Computed values

[r²SCAN+rVV10] zinc blende AlN doped with 16.7% Ga on the cation sites, stress-free, Al40Ga8N48 SQS supercell, one configuration: cell volume per cation = 21.09 Å^3
[HSE06 hybrid DFT] Si2N2O [Cmc21], B on Si's site next to interstitial H, charge +1, spin 1/2, about C1 symmetry, nucleus: Si with 1 O at 1.61 Å and 3 N at 1.69 to 1.80 Å, 1.8 Å from the atom with the most spin: Voronoi spin population of the atom = -0.003 electrons, s-projected spin magnetization within the atom's PAW sphere = -0.003 electrons, Np↑ − Np↓ in the atom's PAW sphere = -0.008 electrons, integrated d spin density inside the atomic PAW sphere = 0.002 electrons
[r2SCAN meta-GGA] interstitial hydrogen near the interface between SiO2 and Si(110), d = 0.1 Å into Si from interface 2, 2-fold Si coordination for q = +1, 1-fold for q = -1 (remark: one site in one model; a metastable level in HSE06; its depth differs with its charge; the same calculation in HSE06 missed its lab check): Fermi energy relative to the Si VBM at which charge states +1 and 0 are equally stable = 0.64 eV
[r²SCAN+rVV10] anatase-type TiO2, (112)-oriented film under +1% biaxial strain, space group C2/c (remark: not checked against measurements): mean Ti–X distance (X = bonded atom) = 1.950 Å, d_min of Ti bonds = 1.932 Å, effective coordination number of Ti = 6, maximum atomic displacement of Ti relative to its ideal position = 0.02 Å, maximum atomic displacement of O relative to its ideal position = 0.02 Å
[HSE06 on r²SCAN geometries] amorphous In-Ga-Zn oxide (In:Ga:Zn = 4:2:3), O atom (bonded to 1 Ga and 2 Zn; 3.81 Å from the defect) at an O vacancy (charge +2; the missing O was bonded to 1 Ga and 2 Zn; nearest metals Zn at 2.0 Å, Ga at 2.1 Å, Zn at 2.3 Å, In at 3.5 Å and Ga at 3.6 Å) (remark: such values missed their lab check; a learned potential made the glass; the sign means little, as η is near 1): oxygen-17 quadrupolar coupling C_Q = 2.95 MHz
[r²SCAN ΔSCF] amorphous Ga-Zn oxide (Ga:Zn = 1:1), Zn atom (with a share of the trapped electrons; neighbours O at 2.00, 2.01 and 2.06 Å; nearest metal Ga at 2.56 Å; 1.79 Å from the defect) at an O vacancy (charge 0; the missing O was bonded to 1 Ga and 3 Zn; nearest metals Zn at 1.5 Å, Ga at 1.7 Å, Zn at 1.8 Å, Zn at 2.5 Å and Ga at 3.3 Å) (remark: not checked against measurements; a learned potential made the glass): Zn 2p binding energy relative to the average for zinc in the defect-free film = 0.29 eV
[r²SCAN-D4/SMD//B3LYP-D4] reaction in water in which H2O2 oxidizes the Si–H bond of Si(SiH3)3–H (a molecular model of silicon), explicit solvation by 3 further H2O, 1 mol/L etchant, a pathway other than the lowest identified, oxidation proceeding in one step (remark: this method missed its lab check; a closed shell was kept, though an open one is lower): effective activation Gibbs energy at 25 °C (maximum rise above the lowest preceding minimum, reactants included) = 99.5 kJ/mol
[r²SCAN ΔSCF on r²SCAN+rVV10 geometries] bare NiSi (010) substrate (Pnma axes, b < a, c), Cl atom (in Cl3OW; bonded to W, and to Ni of the surface; one of 2 alike) of reacted WOCl4 (split into Cl3OW (on Ni and Si) and Cl (on Si)), coverage = 0.89/nm2 (remark: its lab check passed, but had no case like this; the thin slab distorts; the surface is metastable, as it has a lower form; other products may be lower): Cl 2p3/2 core-level binding energy (CLBE, Fermi-level reference, aligned to one measured peak) = 198.34 eV